1. O vacancy close to the Si(001)/HfSiO₄ interface, 2.7 Å into the amorphous HfSiO4 from interface 1, the upper (001) face of Si against HfSiO4, total charge 0, reaction: the O vacancy + H2 → 2 H on its cations: HSE06 + transition-state theory with a kT/h prefactor (remark: one path at one site in one model; an end point may not be fully relaxed; more than one step, with one saddle converged; not checked against measurements) order of magnitude, log10(k/s⁻¹), of the forward rate with zero-point vibrational energy correction at 125 °C 4.8, order of magnitude, log10(k/s⁻¹), of the forward rate with zero-point vibrational energy correction at 400 °C 8.3
2. threefold-coordinated Ge with two Si and one Ge neighbours and an unpaired dangling bond, near SiO₂ on relaxed Si₀.₅Ge₀.₅(001), 1.4 Å into the Si0.5Ge0.5 from interface 1, total charge 0, reaction: Ge-H + H2O → Ge-OH + H2: HSE06 + transition-state theory with a kT/h prefactor (remark: one path at one site in one model; not checked against measurements) order of magnitude, log10(k/s⁻¹), of the forward rate with zero-point vibrational energy correction at 125 °C -6.2, order of magnitude, log10(k/s⁻¹), of the forward rate with zero-point vibrational energy correction at 400 °C 1.8, decadic logarithm of the ZPVE-corrected rate constant of the reverse reaction in s⁻¹ at 125 °C -1.7, decadic logarithm of the ZPVE-corrected rate constant of the reverse reaction in s⁻¹ at 400 °C 4.5
3. a regular Ga-O bond near the interface of amorphous SiO2 on β-Ga2O3(-201), 0.0 Å into the β-Ga2O3 from interface 1, total charge 0, reaction: Ga-O + H2O → Ga-OH + H-O: RPBE + transition-state theory with a kT/h prefactor (remark: one path at one site in one model; the bonds that change differ from those named; not checked against measurements) order of magnitude, log10(k/s⁻¹), of the forward rate with zero-point vibrational energy correction at 125 °C 3.9, order of magnitude, log10(k/s⁻¹), of the forward rate with zero-point vibrational energy correction at 400 °C 7.8, decadic logarithm of the ZPVE-corrected rate constant of the reverse reaction in s⁻¹ at 125 °C 1.3, decadic logarithm of the ZPVE-corrected rate constant of the reverse reaction in s⁻¹ at 400 °C 6.3
4. a Ga dangling bond (backed by three N) near the interface of SiO2 on the polar faces of GaN, 0.7 Å into the GaN from interface 1, the Ga face, (0001), of GaN against SiO2, total charge 0, reaction: Ga• + H2S → Ga-SH + H: RPBE + transition-state theory with a kT/h prefactor (remark: one path at one site in one model; a route with other bond changes is lower; the released atom ends up bonded, not free; more than one step, with one saddle converged; not checked against measurements) order of magnitude, log10(k/s⁻¹), of the forward rate with zero-point vibrational energy correction at 125 °C -5.5, order of magnitude, log10(k/s⁻¹), of the forward rate with zero-point vibrational energy correction at 400 °C 2.2, decadic logarithm of the ZPVE-corrected rate constant of the reverse reaction in s⁻¹ at 125 °C 4.1, decadic logarithm of the ZPVE-corrected rate constant of the reverse reaction in s⁻¹ at 400 °C 7.9